{"compound": "LaZn5", "space_group": "P6/mmm", "method": "r2SCAN", "a-axis plasma energy [eV]": 4.0, "c-axis plasma frequency [eV]": 5.0}